Calculated properties

Si3Ge (P-4m2) doped with boron to 2.5×10²⁰ cm⁻³ (2.08% of the germanium sites), ordered alloy, periodic array of neutral dopants, at the undoped r2SCAN lattice, site symmetry -42m by DFT-r2SCAN (remark: not checked against measurements) => mean nearest-neighbor distance of B 2.087 Å, displacement of B from the lattice site 0.00 Å, mean nearest-neighbor distance of the replaced atom in the undoped host 2.396 Å
Ga–Sb bond cleavage in GaCl2(H2O)-SbH2 (a cluster model of GaSb) by HBr in aqueous solution, 3 further explicit waters, etchant at 1 mol/L, its parts already together, a path on which the metal first binds the new group by LC-ωPBE-D3(BJ)/SMD//B3LYP-D4 (remark: this method missed its lab check; a structure keeps a stray imaginary mode; includes the metal's uptake of water; the metal may hold too few waters) => Gibbs energy of the reactant complex relative to the separated reactants (25 °C) 8.3 kJ/mol
amorphous InGaZnO4 (a-InGaZnO4), O atom (neighbours Ga at 1.91 Å (which has 3 O), Zn at 2.02 Å (4 O), Zn at 2.07 Å (4 O), Zn at 2.08 Å (4 O); 2.74 Å from the defect) at an O vacancy (charge 0; the missing O was bonded to 2 Ga and 1 Zn; nearest metals Ga at 1.4 Å, Ga at 1.5 Å, Zn at 2.8 Å, In at 2.9 Å and In at 3.4 Å) by r2SCAN with half a core hole (remark: such values missed their lab check; a learned potential made the glass; includes a lasting rearrangement of the glass) => shift of the onset of the O K-edge absorption (relative to the same atom without the defect) -0.55 eV, shift of the centroid of the O K-edge absorption (relative to the same atom without the defect) -0.22 eV
w-GaN:B with B at 25% of cation sites, stress-free, one quasi-random Ga36B12N48 cell by DFT-r2SCAN (remark: not checked against measurements) => lattice constant a 3.025 Å, lattice constant c 4.975 Å
reaction TaBr5(g) + 9 SiH2I2(g) → TaSi2(s) + 9/2 SiI4(g) + 5/2 SiBr2(g) + 9 H2(g) by r2SCAN+rVV10//rev-vdW-DF2 (remark: this method missed its lab check, putting depositions too far uphill) => electronic reaction energy 2.72 eV, reaction free energy with each gas at 1 bar (200 °C) -0.35 eV, reaction free energy with each gas at 1 bar (300 °C) -0.91 eV, reaction free energy with each gas at 1 bar (400 °C) -1.49 eV
*CCHCHCHCCHCH2CO + *O → *CCHCHCHCCCH2CO + *OH on Rh(211) by optB88-vdW//rev-vdW-DF2 (remark: the same calculation in rev-vdW-DF2 missed its lab check) => activation barrier from the separately adsorbed reactants 1.52 eV
near-interface C dangling bond with three Si back-bonds at SiO2/4H-SiC(11-20), 0.9 Å into the 4H-SiC from interface 2 by HISS (remark: one site in one model; shallow levels aren't counted) => stable charge with the Fermi level at the VBM of 4H-SiC 0.00 e, stable charge with the Fermi level at the CBM of 4H-SiC -1 e
hydroxylated monoclinic HfO2(-111), with 2.3 terminal OH and 2.3 bridging OH per nm², surface O atom (bonded to 3 Hf, and to Hf of the adsorbate; 1.1 Å below the adsorbate-free surface's top heavy atom) beside intact adsorbed HfCl4, coverage 0.76 per nm² by r2SCAN+rVV10 (remark: partly dissociated, with a bond stretched by over 18%; at best metastable, as a reacted form is lower; a bond of the surface opens) => shortest bond length O-Hf 2.25 Å, longest bond length O-Hf 2.30 Å, bond length O-Hf (to the adsorbate) 2.21 Å
SiGe (F-43m) with Ga on 1.56% of the Ge sites (3.7×10²⁰ cm⁻³), ordered alloy, periodic array of neutral dopants, at the undoped r2SCAN lattice, no spin-orbit coupling by TASK on r2SCAN geometries (remark: not checked against measurements) => Fermi level below the valence band edge (undoped host with as many holes in rigid bands) 0.213 eV, density of states at the Fermi level (undoped host with as many holes in rigid bands) 2.7e+21 per eV per cm³
amorphous Si3N4 with 4.3 NH2 and 4.3 NH per nm², reaction N-H* + HfCl4 → N-HfCl3* + HCl at a full inhibitor layer of benzenethiol (bound by PhSH + NH2* → C6H5S* + NH3; 3.4 per nm²), 1.16 nm² cell, gas at 10 Pa by transition-state theory on HSE06-D3(BJ)//r2SCAN+rVV10 (remark: not checked against measurements; its edge-sharing tetrahedra may be unusually reactive; one patch of a glass that a learned potential made; the slab has a lower form; with estimated vibrations) => Arrhenius activation energy of the reaction from the adsorbed state (250 °C) 1.60 eV, log10 of the rate constant of the reaction from the adsorbed state in s⁻¹ (250 °C) -4.6, log10 of the reverse rate constant in s⁻¹ (250 °C) 12.3, log10 of the reaction probability per collision (250 °C) -16.7
I_Si in IrSi(011) (Si-terminated, top-plane site), axes b < a < c by BEEF-vdW on rescaled rev-vdW-DF2 geometries (remark: the same calculation in rev-vdW-DF2 missed its lab check on pure metals) => substitution energy (I taken from gaseous HI minus ½ H2, Si returned to solid Si) 0.19 eV
the reaction Ir(MeCp)(cod)* → Ir(cyclo[CCH2CH2CHCHCH2CH2CH])(MeCp)* + H* on Ir(111) precovered with 0.6 (MeCp) per nm², 1.61 nm² cell, cod: 1,5-cyclooctadiene by harmonic transition-state theory on r2SCAN+rVV10//rev-vdW-DF2 (remark: the same calculation in rev-vdW-DF2 missed its lab check on clean surfaces' barriers; any barrier to entering the layer is left out; may be too fast, as any rise to the separated fragments isn't counted) => log10 of the reaction probability per collision from the gas (300 °C, if the layer doesn't block it) 0.0
monoclinic ZrO2 (P21/c), Ba on Zr's site, charge -2 by DFT-r2SCAN (remark: such values missed their lab check, which had only other elements; HSE06 may give another structure) => initial-state Zr 3d binding-energy shift from the perfect crystal (one atom 3.4 Å from the defect's centre) -0.51 eV, initial-state Zr 3d binding-energy shift from the perfect crystal (one atom 3.5 Å from the defect's centre, the lower in value of 2 sorts there) -0.43 eV, initial-state Zr 3d binding-energy shift from the perfect crystal (one atom 3.5 Å from the defect's centre, the higher in value of 2 sorts there) -0.30 eV, initial-state Zr 3d binding-energy shift from the perfect crystal (one atom 3.6 Å from the defect's centre, the lower in value of 2 sorts there) -0.37 eV, initial-state Zr 3d binding-energy shift from the perfect crystal (one atom 3.6 Å from the defect's centre, the higher in value of 2 sorts there) -0.29 eV, initial-state Zr 3d binding-energy shift from the perfect crystal (one atom 4.0 Å from the defect's centre) -0.54 eV
the aqueous cleavage of the Si-Sb bond of SiH2(OH)-SbH2 (a cluster model of antimony-doped silicon) by HF, 3 further explicit waters, etchant at 1 mol/L, associative path by PBE0-D3(BJ)/SMD//B3LYP-D4 (remark: this method missed its lab check; in ωB97M-V/SMD it lies below a neighboring minimum, so is no barrier from that side) => Gibbs energy of the second transition state relative to the separated reactants (Si-Sb breaks, 25 °C) 51.0 kJ/mol, Gibbs energy of the third transition state relative to the separated reactants (H transfer, 25 °C) 34.3 kJ/mol
3C-SiC (F-43m), Cu on Si's site, neutral, 3 unpaired electrons, 1e20 defects/cm³ by PBEsol (partly with r2SCAN force constants) + T-matrix and Boltzmann transport (remark: the same calculation in r2SCAN missed its lab check; leaves out scattering by the defect's spin or reorientation; may not be converged in the phonon mesh; from a small supercell, whose images affect the defect strongly) => lattice thermal conductivity at 300 K (free paths limited by boundaries to 20 nm) 29.2 W/(m K), lattice thermal conductivity at 300 K (free paths limited by boundaries to 100 nm) 62.9 W/(m K), lattice thermal conductivity at 300 K (free paths limited by boundaries to 1000 nm) 106 W/(m K)
ionizing collision of an electron with a free MoCl5(NCO) molecule producing MoCl4(NCO) + Cl⁺ + 2e by PBE0-D3(BJ)//ωB97X-D3(BJ) (remark: not checked against measurements) => thermochemical threshold energy at 0 K 14.38 eV
a-SiO2 (4.1 OH/nm²), reaction C2H5O* + H* → EtOH at a full inhibitor layer of ethanol (bound by EtOH + OH* → C2H5O* + H2O; 3.4 per nm²), 1.45 nm² cell by HSE06-D3(BJ)//r2SCAN+rVV10 (remark: r2SCAN+rVV10 missed its lab check on layers' densities and losses; one patch of a glass that a learned potential made; the slab has a lower form) => reaction energy (to the separated products) 2.13 eV
aqueous equilibrium [GeCl(OH)3] + Cl⁻ + H⁺ ⇌ [GeCl2(OH)2(H2O)] by PBE0-D3(BJ)/SMD//B3LYP-D4 with 12 explicit outer waters (remark: not checked against measurements, and ωB97M-V/SMD's mean absolute error on binding constants is 1.8 log units) => log10 of the equilibrium constant at 25 °C -5.3
hydroxylated (0001) surface of wurtzite ZnO with 5.6 bridging OH groups per nm², N atom (in C6H18N3Zr; bonded to 2 C and Zr, and to Zn of the surface; one of 2 alike) of the adsorbed product of the step O-H* + Zr(NMe2)4 → O-Zr(NMe2)3* + HNMe2, coverage 0.92 per nm² by r2SCAN ΔSCF on r2SCAN+rVV10 geometries (remark: its lab check passed, but had no case like this; the slab has an unscreened polarization field; the slab's own field lowers the top's lines by roughly 0.2 eV against the substrate's; the product may have lower forms) => core-level N 1s binding energy (from the vacuum level of the adsorbate-free surface, calibrated to one measured line) 400.89 eV
amorphous multicomponent oxide with In, Ga and Zn cations in a mole ratio of 2:1:1, O atom (of a hydroxyl; neighbours In at 2.16 Å (which has 5 O), In at 2.22 Å (6 O); H at 0.980 Å; 0.98 Å from the defect) at interstitial H (charge +1; as a hydroxyl; nearest metals Zn at 2.5 Å, In at 2.6 Å, In at 2.7 Å, In at 2.9 Å and In at 3.2 Å) by LAK on r2SCAN geometries (remark: such values missed their lab check; a learned potential made the glass) => quadrupole coupling C_Q of ¹⁷O -5.73 MHz, field-gradient asymmetry η 0.31
Pt(111) under 3% of biaxial compression by RPBE => work function 5.59 eV
clean Si(001)-2×1 at an in-plane strain of +1.5%, reaction Ga (adatom) + Si (top layer) → Ga (top layer) + Si (adatom) (incorporation of an adatom), 2.44 nm² cell by rev-vdW-DF2//r2SCAN+rVV10 (remark: not checked against measurements) => incorporation energy (negative if favourable) 0.20 eV
Ru (P63/mmc, #194), interstitial O atom (O_i), 96-site supercell by DFT-r2SCAN => highest principal value of the elastic dipole tensor 32.4 eV
GaN, interstitial Ga (Ga_i), net spin 0 μB at charge +3 and 1 μB at charge +2 by DD-r2SCAN (remark: such values missed their lab check) => relaxation energy (charge +3, from the geometry of charge +2) 0.82 eV, Huang Rhys factor (charge +3, from the geometry of charge +2) 28, effective phonon energy (charge +3, along the +3/+2 configuration coordinate) 26 meV, effective phonon energy (charge +2, along the +3/+2 configuration coordinate) 29 meV, emission width at 0 K (hole capture at charge +2) 0.40 eV